Calculated properties

Compound; Space group; Case; Theory; Remark; Conduction band minimum below the vacuum level [eV]
Hg3Zn2Te5; Imm2; (100) surface, 4.5 Å film; HSE12; -; 3.2
potassium manganese chloride; No. 11; (010) face, t_film = 7.8 Å; DFT (PBEsol); not the ground state; 3.4
scheelite-type calcium molybdate; -; (001) face, t_film = 5.7 Å; hybrid DFT (HSE06); -; 3.3
CdZn3S3Te; No. 8; (010) face, t_film = 9.9 Å; BEEF-vdW; -; 4.0
FrNa2AsS4; No. 121; (100) face, t_film = 7.2 Å; HISS; -; 2.6
CaO2; Immm; (001) surface, 6.8 Å film; SCAN+rVV10; -; 1.6
pyrite-type platinum dioxide; -; (001) face, t_film = 7.4 Å; DFT (r2SCAN); -; 6.6
SrTeF6; No. 12; (100) face, t_film = 13.4 Å; DFT (r2SCAN); -; 2.3
NaPSe3; C2/m; (010) surface, 7.7 Å film; DFT (r2SCAN); -; 3.3
WSTe; No. 6; 2D sheet, layer count 2; r2SCAN+D3(BJ); -; 3.8
HgZn3SSe3; Cm; (010) surface, 4.0 Å film; hybrid DFT (HSE06); -; 3.4
potassium cuprate(III); No. 63; (100) face, t_film = 11.2 Å; DFT (r2SCAN); -; 3.4
Fr2PtH2; No. 139; (100) face, t_film = 8.8 Å; DFT (PBEsol); -; 1.7
InAl2P3; No. 9; (010) face, t_film = 5.9 Å; r2SCAN+D4; -; 4.7
Cd3S2Se; No. 43; (010) face, t_film = 18.8 Å; r2SCAN+D3(BJ); -; 4.5
Mg2Cd3S3Se2; No. 160; (11-20) face, t_film = 4.1 Å; DFT (PBEsol); -; 3.7
aluminum monoxycarbide; No. 122; (110) face, t_film = 6.2 Å; rVV10; -; 4.1
NiAlS2; No. 122; (110) face, t_film = 5.5 Å; hybrid DFT (HSE06); doubtful; 4.3
ThNiPb; F-43m; (110) surface, 13.9 Å film; DFT (LDA); -; 3.7
CsVCl6; No. 216; (110) face, t_film = 17.7 Å; HISS; -; 6.0
CaPS3; R-3; sheet, 2 layers; HISS; -; 3.5
BaCuSF; -; (100) film, about 8 Å thick; DFT (PBEsol); -; 1.9
Cs2NaScH6; -; (110) slab, ~9 Å thick, outermost H replaced by Br; optB88-vdW; -; 3.9
lead dioxide; No. 87; (110) face, t_film = 15.9 Å; rev-vdW-DF2; -; 7.3